At the rev-vdW-DF2 level, an antiparallel HfSe2/GaSe heterobilayer with AbbA AcB stacking (HfSe2 on top) (stacking written from the bottom layer up, anion sites capitalized, lattice mismatch fully accommodated by strain) (remark: not checked against measurements) shows an electrostatic potential step (vacuum above minus below) of -114.0 mV.

At the rev-vdW-DF2 level, a bilayer van der Waals heterostructure of SnS2 on ZrS2 in the antiparallel AbC AcB configuration (stacking written from the bottom layer up, anion sites capitalized, lattice mismatch fully accommodated by strain) (remark: not checked against measurements) shows an electrostatic potential step (vacuum above minus below) of 30.4 mV, an interlayer shear mode of rigid layers of 19.7 cm-1 and an interlayer breathing mode of rigid layers of 37.5 cm-1.

At the optB86b-vdW level, an antiparallel bilayer of H-WTe2 on H-MoTe2 in AbA CbC stacking (stacking written from the bottom layer up, anion sites capitalized, lattice mismatch fully accommodated by strain) (remark: not checked against measurements) shows an electrostatic potential step (vacuum above minus below) of 41.0 mV, an interlayer shear mode of rigid layers of 8.9 cm-1 and an interlayer breathing mode of rigid layers of 20.8 cm-1.

At the HSE06-D3(BJ) on r2SCAN+rVV10 geometries level, an antiparallel bilayer of PtSe2 on HfSe2 in AbC CbA stacking (stacking written from the bottom layer up, anion sites capitalized, lattice mismatch fully accommodated by strain) (remark: not checked against measurements) shows an electrostatic potential step (vacuum above minus below) of 77.7 mV.

According to rev-vdW-DF2 in Quantum ESPRESSO on VASP's geometries, the WSe2 (bottom)/H-MoSTe (top) bilayer with AbA BaB stacking and Te-Mo-S planes in ascending order (stacking written from the bottom layer up, anion sites capitalized, lattice mismatch fully accommodated by strain) (remark: not checked against measurements; a Janus layer's step is sensitive to this code's pseudopotentials) has an electrostatic potential step (vacuum above minus below) of -1337.1 mV.

At the DFT-LDA level, a stack of α-In2Se3 (fourfold side up), α-In2Se3 (fourfold side down) and α-In2Se3 (fourfold side down) (bottom to top) in AcBbA BaAcB AbBcA stacking (bottom-up stacking notation, uppercase anions) (remark: not checked against measurements; rough, as the gap is nearly or fully closed) shows an electrostatic potential step (vacuum above minus below) of -675.4 mV and an out-of-plane 2D polarization (positive upward) of -5.980 pC/m.

At the rev-vdW-DF2 in Quantum ESPRESSO on VASP's geometries level, an antiparallel bilayer of WS2 in AbA BaB stacking (sites lettered from the bottom, anions in capitals) (remark: not checked against measurements) shows an electrostatic potential step (vacuum above minus below) of 0.0 mV.

According to HSE06-D3(BJ) on r2SCAN+rVV10 geometries, a bilayer of GaSe-type In2SSe (Se-In-In-S from the bottom) on InSe in AbbA CaaC stacking (stacking written from the bottom layer up, anion sites capitalized, lattice mismatch fully accommodated by strain) (remark: not checked against measurements) has an electrostatic potential step (vacuum above minus below) of -178.9 mV.

According to HSE06-D3(BJ) on r2SCAN+rVV10 geometries, a 4-layer stack of InSe in AbbA BccB AbbA BccB stacking (bottom-up stacking notation, uppercase anions) (remark: not checked against measurements) has an electrostatic potential step (vacuum above minus below) of 0.3 mV and an out-of-plane 2D polarization (positive upward) of 0.003 pC/m.

At the HSE06-D3(BJ) on r2SCAN+rVV10 geometries level, a bilayer of MoSSe (S-Mo-Se from the bottom) in AbA AcA stacking (sites lettered from the bottom, anions in capitals) (remark: not checked against measurements) shows an electrostatic potential step (vacuum above minus below) of 1529.1 mV.

At the optB86b-vdW level, an antiparallel bilayer of HfSe2 in AbC AcB stacking (under a vertical pressure of 8 GPa, sites lettered from the bottom, anions in capitals) (remark: not checked against measurements) shows an electrostatic potential step (vacuum above minus below) of 97.5 mV, an interlayer shear mode of rigid layers of 25.0 cm-1, an interlayer breathing mode of rigid layers of 56.8 cm-1 and a mean electrostatic potential at the upper layer's atoms minus the lower's of 73.3 mV.

According to HSE06-D3(BJ) on r2SCAN+rVV10 geometries, a stack of MoSe2, MoSe2 and WSe2 (bottom to top) in AbA BaB CbC stacking (stacking written from the bottom layer up, anion sites capitalized, lattice mismatch fully accommodated by strain) (remark: not checked against measurements) has an electrostatic potential step (vacuum above minus below) of 74.2 mV and an out-of-plane 2D polarization (positive upward) of 0.657 pC/m.

At the rev-vdW-DF2 level, a 0°-aligned MoS2/MoS2 bilayer (bottom layer AbA, top layer BcB) (compressive normal stress of 0.5 GPa across the layers, letters run bottom to top, capital letters denote anions) (remark: not checked against measurements) shows an electrostatic potential step (vacuum above minus below) of -70.8 mV, an interlayer shear mode of rigid layers of 24.7 cm-1, an interlayer breathing mode of rigid layers of 40.8 cm-1, a splitting of the top two valence bands at K of 77 meV and a mean electrostatic potential at the upper layer's atoms minus the lower's of -68.8 mV.

According to rev-vdW-DF2, a bilayer of α-In2Se3-type In2S3 (fourfold side down) in AbBcA CbBaC stacking (bottom-up stacking notation, uppercase anions) (remark: not checked against measurements; rough, as the gap is nearly or fully closed; a layer's own planes slip at some shifts, so it may keep its form only by symmetry) has an electrostatic potential step (vacuum above minus below) of -2566.2 mV, an interlayer shear mode of rigid layers of 15.5 cm-1 and an interlayer breathing mode of rigid layers of 26.2 cm-1.

According to optB86b-vdW, a bilayer of WSSe (S-W-Se from the bottom) in AbA CaC stacking (sites lettered from the bottom, anions in capitals) (remark: not checked against measurements) has an electrostatic potential step (vacuum above minus below) of 1427.1 mV, an interlayer shear mode of rigid layers of 14.6 cm-1 and an interlayer breathing mode of rigid layers of 26.8 cm-1.

At the HSE06-D3(BJ) on r2SCAN+rVV10 geometries level, a stack of 5 MoSe2 monolayers arranged AbA, BcB, CaC, AbA, BcB from bottom to top (bottom-up stacking notation, uppercase anions) (remark: not checked against measurements) shows an electrostatic potential step (vacuum above minus below) of -190.9 mV and an out-of-plane 2D polarization (positive upward) of -1.690 pC/m.

At the HSE06-D3(BJ) on r2SCAN+rVV10 geometries level, a parallel bilayer of HfS2 on GaS in AbbA BcA stacking (sites lettered from the bottom, anions in capitals, strained to a common lattice) (remark: not checked against measurements) shows an electrostatic potential step (vacuum above minus below) of -1.6 mV.

At the rev-vdW-DF2 level, the AbC/AcB structure of antiparallel (AP) bilayer ZrSe2 (under -2% biaxial strain, stacking listed bottom to top, anions in uppercase) (remark: not checked against measurements; rough, as the gap is nearly or fully closed) shows an electrostatic potential step (vacuum above minus below) of 93.2 mV, an interlayer shear mode of rigid layers of 13.4 cm-1, an interlayer breathing mode of rigid layers of 32.5 cm-1 and a mean electrostatic potential at the upper layer's atoms minus the lower's of 78.2 mV.

According to HSE06-D3(BJ) on r2SCAN+rVV10 geometries, an antiparallel bilayer of GaSe-type AlTe on InSe midway between AbbA BaaB and AbbA CbbC stacking (stacking written from the bottom layer up, anion sites capitalized, lattice mismatch fully accommodated by strain) (remark: not checked against measurements) has an electrostatic potential step (vacuum above minus below) of 79.9 mV.

At the optB86b-vdW level, a bilayer of WSSe (S-W-Se from the bottom) on MoSSe (Se-Mo-S from the bottom) in AbA AcA stacking (stacking written from the bottom layer up, anion sites capitalized, lattice mismatch fully accommodated by strain) (remark: not checked against measurements) shows an electrostatic potential step (vacuum above minus below) of -3.8 mV.

At the rev-vdW-DF2 level, a bilayer of α-In2Se3-type Ga2Se3 (fourfold side down) in AbBcA CbBaC stacking (sites lettered from the bottom, anions in capitals) (remark: not checked against measurements; rough, as the gap is nearly or fully closed) shows an electrostatic potential step (vacuum above minus below) of -1986.0 mV, an interlayer shear mode of rigid layers of 12.6 cm-1 and an interlayer breathing mode of rigid layers of 22.5 cm-1.

At the optB86b-vdW level, an R-type BN homobilayer with Ab Bc stacking (under +4% biaxial strain, stacking listed bottom to top, anions in uppercase) (remark: not checked against measurements) shows an electrostatic potential step (vacuum above minus below) of 170.8 mV, an interlayer shear mode of rigid layers of 37.9 cm-1, an interlayer breathing mode of rigid layers of 87.8 cm-1 and a mean electrostatic potential at the upper layer's atoms minus the lower's of 165.6 mV.

According to rev-vdW-DF2, an antiparallel bilayer of PtS2 on H-MoTe2 in AbA CbA stacking (stacking written from the bottom layer up, anion sites capitalized, lattice mismatch fully accommodated by strain) (remark: not checked against measurements) has an electrostatic potential step (vacuum above minus below) of -407.8 mV, an interlayer shear mode of rigid layers of 17.9 cm-1 and an interlayer breathing mode of rigid layers of 24.0 cm-1.

According to optB86b-vdW, a bilayer of MoSSe (S-Mo-Se from the bottom) on WSe2 in AbA AcA stacking (stacking written from the bottom layer up, anion sites capitalized, lattice mismatch fully accommodated by strain) (remark: not checked against measurements) has an electrostatic potential step (vacuum above minus below) of 661.5 mV.

According to HSE06-D3(BJ) on r2SCAN+rVV10 geometries, a parallel bilayer of H-MoTe2 in AbA BcB stacking (at -1% biaxial strain, sites lettered from the bottom, anions in capitals) (remark: not checked against measurements) has an electrostatic potential step (vacuum above minus below) of -46.5 mV.

According to rev-vdW-DF2, a bilayer of MoSSe (Se-Mo-S from the bottom) on MoSe2 midway between AbA BaB and AbA CbC stacking (stacking written from the bottom layer up, anion sites capitalized, lattice mismatch fully accommodated by strain) (remark: not checked against measurements) has an electrostatic potential step (vacuum above minus below) of -734.7 mV.

At the optB86b-vdW level, a bilayer of H-WSTe (Te-W-S from the bottom) on WSe2 in AbA AbA stacking (sites lettered from the bottom, anions in capitals, strained to a common lattice) (remark: not checked against measurements) shows an electrostatic potential step (vacuum above minus below) of -1337.3 mV.

According to optB86b-vdW, a parallel bilayer of HfS2 on H-MoTe2 in AbA CaB stacking (stacking written from the bottom layer up, anion sites capitalized, lattice mismatch fully accommodated by strain) (remark: not checked against measurements; rough, as the gap is nearly or fully closed) has an electrostatic potential step (vacuum above minus below) of -293.4 mV, an interlayer shear mode of rigid layers of 9.3 cm-1 and an interlayer breathing mode of rigid layers of 26.9 cm-1.

At the rev-vdW-DF2 level, an antiparallel bilayer of SnSe2 on HfSe2 midway between AbC AcB and AbC BaC stacking (stacking written from the bottom layer up, anion sites capitalized, lattice mismatch fully accommodated by strain) (remark: not checked against measurements) shows an electrostatic potential step (vacuum above minus below) of -14.4 mV.

According to optB86b-vdW, a parallel bilayer of GaS on H-MoTe2 midway between AbA BccB and AbA CaaC stacking (stacking written from the bottom layer up, anion sites capitalized, lattice mismatch fully accommodated by strain) (remark: not checked against measurements) has an electrostatic potential step (vacuum above minus below) of 7.1 mV.

At the optB86b-vdW level, an untwisted (0°) bilayer of PtS2 atop GaS with the bottom-to-top stacking sequence AbbA CaB (stacking written from the bottom layer up, anion sites capitalized, lattice mismatch fully accommodated by strain) (remark: not checked against measurements) shows an electrostatic potential step (vacuum above minus below) of -101.8 mV, an interlayer shear mode of rigid layers of 17.0 cm-1 and an interlayer breathing mode of rigid layers of 30.0 cm-1.

At the rev-vdW-DF2 level, a parallel bilayer of GaSe-type AlS on H-MoTe2 midway between AbA BccB and AbA CaaC stacking (sites lettered from the bottom, anions in capitals, strained to a common lattice) (remark: not checked against measurements) shows an electrostatic potential step (vacuum above minus below) of 50.8 mV.